MACE-MPA-0 (machine-learned potential) run on LiMgPdSn-type TiFeCoSn finished: longitudinal speed of sound in a polycrystal = 5.514 km/s, transverse speed of sound in a polycrystal = 2.863 km/s, elastic Debye temperature = 397.5 K
PET-OMat-S (machine-learned potential) run on rock-salt mercuric telluride (space group Fm-3m) finished: longitudinal speed of sound in a polycrystal = 2.858 km/s, transverse speed of sound in a polycrystal = 1.417 km/s, elastic Debye temperature = 154.0 K; vs experiment: HgTe (F-43m): longitudinal speed of sound 2.76 km/s (298 K); HgTe (sphalerite, F-43m): Debye temperature 144 K (0 K)
r2SCAN run on Ti2Co7 (space group Fmmm) (remark: doubtful) finished: longitudinal speed of sound in a polycrystal = 6.005 km/s, transverse speed of sound in a polycrystal = 3.155 km/s, elastic Debye temperature = 459.1 K
PBEsol run on Co3Cu4 (space group Imm2) finished: longitudinal speed of sound in a polycrystal = 5.606 km/s, transverse speed of sound in a polycrystal = 2.846 km/s, elastic Debye temperature = 428.0 K
PBEsol run on Ba2Pt2Ga2SnPbGe2 (space group C2) finished: longitudinal speed of sound in a polycrystal = 3.630 km/s, transverse speed of sound in a polycrystal = 1.996 km/s, elastic Debye temperature = 231.9 K
PBEsol run on MgAl2Se2S2 (space group C2) finished: longitudinal speed of sound in a polycrystal = 4.657 km/s, transverse speed of sound in a polycrystal = 2.492 km/s, elastic Debye temperature = 291.1 K
WC run on ordered Cs0.8K0.2Au (space group P4/mmm) finished: longitudinal speed of sound in a polycrystal = 1.982 km/s, transverse speed of sound in a polycrystal = 1.129 km/s, elastic Debye temperature = 115.7 K
SevenNet-0 (machine-learned potential) run on Rb2LiCdF6 (space group Fm-3m) finished: longitudinal speed of sound in a polycrystal = 3.667 km/s, transverse speed of sound in a polycrystal = 1.786 km/s, elastic Debye temperature = 236.8 K
r2SCAN run on HfVMnSi2 (space group C2/m) finished: longitudinal speed of sound in a polycrystal = 5.986 km/s, transverse speed of sound in a polycrystal = 3.471 km/s, elastic Debye temperature = 470.5 K
PBEsol run on MnTi2S4 (space group C2/m) finished: longitudinal speed of sound in a polycrystal = 5.620 km/s, transverse speed of sound in a polycrystal = 3.744 km/s, elastic Debye temperature = 484.8 K
MACE-MPA-0 (machine-learned potential) run on VRuIrGa (space group F-43m) finished: longitudinal speed of sound in a polycrystal = 5.268 km/s, transverse speed of sound in a polycrystal = 2.502 km/s, elastic Debye temperature = 350.0 K
r2SCAN run on FeIr3Zn2 (space group Cmmm) finished: longitudinal speed of sound in a polycrystal = 4.937 km/s, transverse speed of sound in a polycrystal = 2.593 km/s, elastic Debye temperature = 362.7 K
PET-OMAD-S (machine-learned potential) run on In4B4P2Sb3As3 (space group Fmm2) finished: longitudinal speed of sound in a polycrystal = 4.737 km/s, transverse speed of sound in a polycrystal = 2.534 km/s, elastic Debye temperature = 303.7 K
vdW-DF run on ordered Cs0.5Rb0.5CaH3 (space group Fm-3m) finished: longitudinal speed of sound in a polycrystal = 4.361 km/s, transverse speed of sound in a polycrystal = 2.751 km/s, elastic Debye temperature = 332.4 K
r2SCAN run on GdNi4Si (space group Cmmm) finished: longitudinal speed of sound in a polycrystal = 5.555 km/s, transverse speed of sound in a polycrystal = 2.960 km/s, elastic Debye temperature = 414.2 K
MACE-MPA-0 (machine-learned potential) run on Sn2SiGe (space group P63mc) finished: longitudinal speed of sound in a polycrystal = 3.975 km/s, transverse speed of sound in a polycrystal = 2.011 km/s, elastic Debye temperature = 221.1 K
PBEsol run on FrCs3CuBr3 (space group Amm2) finished: longitudinal speed of sound in a polycrystal = 2.074 km/s, transverse speed of sound in a polycrystal = 1.115 km/s, elastic Debye temperature = 102.5 K
PBEsol run on ordered Sr2.5Ca0.5Sn5 (space group Amm2) finished: longitudinal speed of sound in a polycrystal = 3.371 km/s, transverse speed of sound in a polycrystal = 1.928 km/s, elastic Debye temperature = 205.9 K
PBEsol run on CoPdNi (space group C2/m) finished: longitudinal speed of sound in a polycrystal = 5.750 km/s, transverse speed of sound in a polycrystal = 3.017 km/s, elastic Debye temperature = 439.3 K
PET-OMat-S (machine-learned potential) run on TaV2Ru (space group F-43m) finished: longitudinal speed of sound in a polycrystal = 5.412 km/s, transverse speed of sound in a polycrystal = 2.671 km/s, elastic Debye temperature = 365.1 K
PBEsol run on Co4PtNi8 (space group C2/m) finished: longitudinal speed of sound in a polycrystal = 6.022 km/s, transverse speed of sound in a polycrystal = 3.240 km/s, elastic Debye temperature = 487.1 K
PBEsol run on IrRhGa8Al2 (space group I422) finished: longitudinal speed of sound in a polycrystal = 4.437 km/s, transverse speed of sound in a polycrystal = 2.076 km/s, elastic Debye temperature = 274.4 K
PBEsol run on CaCu3SiGe3O12 (space group R-3) finished: longitudinal speed of sound in a polycrystal = 8.218 km/s, transverse speed of sound in a polycrystal = 4.736 km/s, elastic Debye temperature = 747.8 K
EAM (force field) run on TiTaFeCo (space group F-43m) finished: longitudinal speed of sound in a polycrystal = 4.636 km/s, transverse speed of sound in a polycrystal = 2.074 km/s, elastic Debye temperature = 289.7 K
r2SCAN run on Hf3Sc3Ru4Ni2 (space group I4/mmm) finished: longitudinal speed of sound in a polycrystal = 5.217 km/s, transverse speed of sound in a polycrystal = 2.843 km/s, elastic Debye temperature = 372.4 K
PBEsol run on Hf4Ag3PdCu4 (space group I4mm) finished: longitudinal speed of sound in a polycrystal = 4.128 km/s, transverse speed of sound in a polycrystal = 1.848 km/s, elastic Debye temperature = 245.6 K
r2SCAN run on In3Bi3TeSe5 (space group Cm) finished: longitudinal speed of sound in a polycrystal = 2.324 km/s, transverse speed of sound in a polycrystal = 1.195 km/s, elastic Debye temperature = 126.5 K
HSE06 run on RaTe (space group Fm-3m) finished: longitudinal speed of sound in a polycrystal = 2.834 km/s, transverse speed of sound in a polycrystal = 1.609 km/s, elastic Debye temperature = 147.1 K
PBEsol run on NaLiH6Si4O12 (space group Cc) finished: longitudinal speed of sound in a polycrystal = 5.887 km/s, transverse speed of sound in a polycrystal = 3.531 km/s, elastic Debye temperature = 531.8 K
MACE-MPA-0 (machine-learned potential) run on In3AlGa3P2As5 (space group Cm) finished: longitudinal speed of sound in a polycrystal = 4.589 km/s, transverse speed of sound in a polycrystal = 2.428 km/s, elastic Debye temperature = 275.4 K
PBEsol run on FeCo3Ge (space group Cmcm) finished: longitudinal speed of sound in a polycrystal = 6.070 km/s, transverse speed of sound in a polycrystal = 3.111 km/s, elastic Debye temperature = 465.6 K
PET-OMat-S (machine-learned potential) run on Fe5Rh3 (space group Im-3m) finished: longitudinal speed of sound in a polycrystal = 5.483 km/s, transverse speed of sound in a polycrystal = 2.705 km/s, elastic Debye temperature = 382.8 K